DFT results

- Tb₂CdGe₂ (P4/mbm): r2SCAN meta-GGA L* value 76, CIELAB a* -2, b* (CIELAB color) 0.00, CIELAB chroma C* 2
- Y₃Zn₄Si₄ (Immm): r2SCAN meta-GGA L* value 76, CIELAB a* 2, b* (CIELAB color) 2, CIELAB chroma C* 3
- Au₂SnBi (R3m): r²SCAN+rVV10 L* value 91, CIELAB a* 0.00, b* (CIELAB color) 2, CIELAB chroma C* 2
- ScRh₂Bi (Fm-3m): r2SCAN meta-GGA L* value 73, CIELAB a* 0.00, b* (CIELAB color) -5, CIELAB chroma C* 5